DFT results

According to DFT-r2SCAN, BiCaO$_3$ (P2$_1$/c) has a spontaneous polarisation of 0.0 μC/cm².
According to DFT-r2SCAN, YMoN3 (Ama2) has a spontaneous polarisation of 11.8 μC/cm², a switching barrier upper bound of 32.9 meV/atom, a polar well depth upper bound of 23.7 meV/atom, an ideal switching field upper bound of 101 MV/cm and a non-polar reference's energy above the crystal of 23.7 meV/atom.
According to r2SCAN+rVV10, AsCaMgSbSr (Cmc2$_1$) has a spontaneous polarisation of 22.2 μC/cm², a switching barrier upper bound of 54.0 meV/atom, a polar well depth upper bound of 54.0 meV/atom, an ideal switching field upper bound of 22.2 MV/cm and a non-polar reference's energy above the crystal of 54.0 meV/atom.
According to r2SCAN+U, As$_3$O$_9$V (Cc) has a spontaneous polarisation of 0.4 μC/cm² and a switching barrier upper bound of 12.5 meV/atom.
According to r2SCAN+rVV10, Bi$_5$Nb$_3$O$_{15}$ (Pnc2) has a spontaneous polarisation of 59.2 μC/cm², a switching barrier upper bound of 40.9 meV/atom, a polar well depth upper bound of 40.9 meV/atom, an ideal switching field upper bound of 12.2 MV/cm and a non-polar reference's energy above the crystal of 40.9 meV/atom.
According to r2SCAN+U, O$_8$P$_2$TiY (C2) has a spontaneous polarisation of 14.8 μC/cm² and a switching barrier upper bound of 2.5 meV/atom.
According to DFT-r2SCAN, AgCuS (Cmcm) has a spontaneous polarisation of 0.0 μC/cm².
According to DFT-r2SCAN, Y2CuTiS5 (Cmc21) has a spontaneous polarisation of 27.1 μC/cm², a switching barrier upper bound of 99.5 meV/atom, a polar well depth upper bound of 99.5 meV/atom, an ideal switching field upper bound of 77.8 MV/cm and a non-polar reference's energy above the crystal of 99.5 meV/atom.
According to DFT-r2SCAN, Cd$_4$OS$_3$ (Pmn2$_1$) has a spontaneous polarisation of 55.7 μC/cm², a switching barrier upper bound of 65.0 meV/atom, a polar well depth upper bound of 65.0 meV/atom, an ideal switching field upper bound of 17.8 MV/cm and a non-polar reference's energy above the crystal of 65.0 meV/atom.
At the r2SCAN+rVV10 level, ordered CdSe$_{0.75}$S$_{0.25}$ (Pmn2$_1$) shows a spontaneous polarisation of 49.9 μC/cm², a switching barrier upper bound of 84.1 meV/atom, a polar well depth upper bound of 84.1 meV/atom, an ideal switching field upper bound of 23.6 MV/cm and a non-polar reference's energy above the crystal of 84.1 meV/atom.
According to DFT-r2SCAN, CaO$_8$Zn$_7$ (P3m1) has a spontaneous polarisation of 79.4 μC/cm², a switching barrier upper bound of 53.0 meV/atom, a polar well depth upper bound of 53.0 meV/atom, an ideal switching field upper bound of 17.8 MV/cm and a non-polar reference's energy above the crystal of 53.0 meV/atom.
At the r2SCAN+U level, BiNi$_2$O$_6$Sc (R3) shows a spontaneous polarisation of 86.0 μC/cm², a switching barrier upper bound of 210 meV/atom, a polar well depth upper bound of 55.9 meV/atom, an ideal switching field upper bound of 111 MV/cm and a non-polar reference's energy above the crystal of 55.9 meV/atom.
At the r2SCAN+U level, CrO$_5$PZn (C2/c) shows a spontaneous polarisation of 0.0 μC/cm².
According to r2SCAN+rVV10, AlBa$_2$ScSe$_5$ (Cmc2$_1$) has a spontaneous polarisation of 28.3 μC/cm², a switching barrier upper bound of 169 meV/atom, a polar well depth upper bound of 158 meV/atom, an ideal switching field upper bound of 86.6 MV/cm and a non-polar reference's energy above the crystal of 158 meV/atom.
At the DFT-r2SCAN level, Bi$_2$O$_6$ScY (R3) shows a spontaneous polarisation of 111 μC/cm², a switching barrier upper bound of 185 meV/atom, a polar well depth upper bound of 17.9 meV/atom, an ideal switching field upper bound of 62.2 MV/cm and a non-polar reference's energy above the crystal of 17.9 meV/atom.
According to DFT-r2SCAN, O$_6$ScY$_3$ (Cmc2$_1$) has a spontaneous polarisation of 23.0 μC/cm², a switching barrier upper bound of 85.8 meV/atom, a polar well depth upper bound of 85.8 meV/atom, an ideal switching field upper bound of 115 MV/cm and a non-polar reference's energy above the crystal of 85.8 meV/atom.
According to r2SCAN+rVV10, Ba2BiAlS5 (Cmc21) has a spontaneous polarisation of 26.0 μC/cm², a switching barrier upper bound of 197 meV/atom, a polar well depth upper bound of 166 meV/atom, an ideal switching field upper bound of 117 MV/cm and a non-polar reference's energy above the crystal of 166 meV/atom.
According to DFT-r2SCAN, O$_{15}$S$_2$Sb$_6$ (Ccc2) has a spontaneous polarisation of 59.4 μC/cm², a switching barrier upper bound of 59.5 meV/atom, a polar well depth upper bound of 59.5 meV/atom, an ideal switching field upper bound of 25.1 MV/cm and a non-polar reference's energy above the crystal of 59.5 meV/atom.
According to DFT-r2SCAN, BiO$_6$Y$_3$ (Cmc2$_1$) has a spontaneous polarisation of 36.9 μC/cm², a switching barrier upper bound of 109 meV/atom, a polar well depth upper bound of 109 meV/atom, an ideal switching field upper bound of 71.8 MV/cm and a non-polar reference's energy above the crystal of 109 meV/atom.
According to DFT-r2SCAN, AuCa$_2$N (R3m) has a spontaneous polarisation of 5.1 μC/cm², a switching barrier upper bound of 34.5 meV/atom, a polar well depth upper bound of -6.2 meV/atom, an ideal switching field upper bound of 209 MV/cm and a non-polar reference's energy above the crystal of -6.2 meV/atom.
According to r2SCAN+rVV10, AsSeS (P21) has a spontaneous polarisation of 0.0 μC/cm², a switching barrier upper bound of 1.7 meV/atom, a polar well depth upper bound of -0.8 meV/atom and a non-polar reference's energy above the crystal of -0.8 meV/atom.
At the DFT-r2SCAN level, GaS$_5$Sr$_2$Y (Cmc2$_1$) shows a spontaneous polarisation of 32.3 μC/cm², a switching barrier upper bound of 182 meV/atom, a polar well depth upper bound of 176 meV/atom, an ideal switching field upper bound of 91.8 MV/cm and a non-polar reference's energy above the crystal of 176 meV/atom.
At the r2SCAN+rVV10 level, BiNO$_4$ (Aem2) shows a spontaneous polarisation of 47.5 μC/cm², a switching barrier upper bound of 75.3 meV/atom, a polar well depth upper bound of 75.3 meV/atom, an ideal switching field upper bound of 28.5 MV/cm and a non-polar reference's energy above the crystal of 75.3 meV/atom.
According to DFT-r2SCAN, GaMg$_2$O$_6$Sb (R3) has a spontaneous polarisation of 74.8 μC/cm², a switching barrier upper bound of 92.8 meV/atom, a polar well depth upper bound of 49.7 meV/atom, an ideal switching field upper bound of 67.5 MV/cm and a non-polar reference's energy above the crystal of 49.7 meV/atom.